Calculated properties

When trigonal Tl2CrF6 in P-3m1 is calculated with DFT-PBEsol, the mean density of states in a window of roughly ±0.2 eV centred on EF is 0.774 states/eV per atom, the spin polarization near EF is 100 %, the GH is 8.39 GPa, the modulus of elasticity (Hill average) is 22.94 GPa, the stiffness matrix element C11 is 49.96 GPa and the stiffness matrix element C12 is 29.11 GPa.

When FeCo4Ni4 in I4/mmm is calculated with rev-vdW-DF2, the mean density of states in a window of roughly ±0.2 eV centred on EF is 1.048 states/eV per atom, the spin polarization near EF is -68.86 % and the max. atomic spin moment ms is 2.609 Bohr magnetons.

When the (10-10) facet of hexagonal Sc3Zn4Si2 in P-62m (11.1 Å film) is calculated with SOGGA, the mean density of states in a window of roughly ±0.2 eV centred on EF is 0.415 states/eV per atom.

When the (100) surface of CaZnGa3 in I4mm (8.3 Å film) is calculated with DFT (LDA), the mean density of states in a window of roughly ±0.2 eV centred on EF is 0.485 states/eV per atom.